Simulation summary

## CdSb-type ZnAs, (010) facet, 11.0 Å thick
PW91 results
remark: doubtful: it includes the strain energy of another functional's geometry
surface energy σ: 0.5 J m⁻²

## MoTaC2 (No. 44), (100) facet, 4.4 Å thick
vdW-DF2 results
remark: doubtful: it includes the strain energy of another functional's geometry
surface energy σ: 2.7 J m⁻²

## TiCo (No. 221), (110) facet, 12.5 Å thick
GGA-PBE results
remark: doubtful: it includes the strain energy of another functional's geometry
surface energy σ: 1.7 J m⁻²

## MnSn2 (I4/mcm), (101) surface, 10.3 Å film
CHGNet 0.3.0 (machine-learned potential) results
surface energy σ: 0.4 J m⁻²

## ordered Hf0.5Zr0.5O2 (No. 12), (100) facet, 17.7 Å thick
GGA-PBE results
remark: doubtful: the cells may differ in a second way, such as a distortion that only some of them made, so their differences needn't come from the stated change
surface energy σ: 0.6 J m⁻²

## loellingite FeAs2, (100) facet, 7.9 Å thick
rev-vdW-DF2 results
remark: doubtful
surface energy σ: 2.2 J m⁻²

## beta-AlGaO3, (100) facet, 6.0 Å thick
PET-OMat-S (machine-learned potential) results
surface energy σ: 0.4 J m⁻²

## tetragonal rutile VO2, (001) facet, 7.1 Å thick
GGA-PBE results
surface energy σ: 1.3 J m⁻²

## Hf2CN (P-3m1), (10-10) surface, 5.5 Å film
DFT-LDA results
remark: doubtful: it includes the strain energy of another functional's geometry
surface energy σ: 3.0 J m⁻²

## TiO (No. 187), (11-20) facet, 7.0 Å thick
GGA-PBEsol results
surface energy σ: 2.4 J m⁻²

## CaI2 (No. 58), (001) facet, 11.4 Å thick
GGA-PBEsol results
surface energy σ: 0.3 J m⁻²

## IrCoGeSi (P21), (100) surface, 4.6 Å film
MACE-MPA-0 (machine-learned potential) results
surface energy σ: 1.2 J m⁻²